With r²SCAN+rVV10, we obtain for PbCl2-type SnCl2 a modulus of rigidity (G) of 10 GPa and an elastic modulus (E) of 25 GPa.

With DFT (r2SCAN), we obtain for CoIrGe [Pnma] a modulus of rigidity (G) of 69 GPa and an elastic modulus (E) of 187 GPa.

Calculations on LiMg2AlV4O8 [I4/mmm, No. 139] with r²SCAN+U yield a modulus of rigidity (G) of 114 GPa and an elastic modulus (E) of 282 GPa.

Calculations on Mg3Zn11O14 [Cm, No. 8] with r²SCAN+rVV10 yield a modulus of rigidity (G) of 42 GPa and an elastic modulus (E) of 115 GPa.

Calculations on Y2WO6 [C2/c] with DFT (r2SCAN) yield a modulus of rigidity (G) of 56 GPa and an elastic modulus (E) of 146 GPa.

Calculations on Sc3WRe5 [P63/mcm] with DFT (r2SCAN) yield a modulus of rigidity (G) of 77 GPa and an elastic modulus (E) of 208 GPa.

With r²SCAN+rVV10, we obtain for RbNa2Al4Ti6N13 [P3m1, No. 156] a modulus of rigidity (G) of 101 GPa and an elastic modulus (E) of 253 GPa.

With DFT (r2SCAN), we obtain for ScCoSi [P4/nmm, No. 129] a modulus of rigidity (G) of 82 GPa and an elastic modulus (E) of 202 GPa.

With DFT (r2SCAN), we obtain for Ti2MnFe2Si [Cmcm] a modulus of rigidity (G) of 105 GPa and an elastic modulus (E) of 255 GPa.

With DFT (r2SCAN), we obtain for CaSmAlTiO6 [Pc, No. 7] a modulus of rigidity (G) of 115 GPa and an elastic modulus (E) of 289 GPa.

Calculations on MgCuP [P-62m, No. 189] with DFT-PBEsol yield a modulus of rigidity (G) of 53 GPa and an elastic modulus (E) of 137 GPa.

With DFT (r2SCAN), we obtain for cubic ScN a modulus of rigidity (G) of 169 GPa and an elastic modulus (E) of 401 GPa.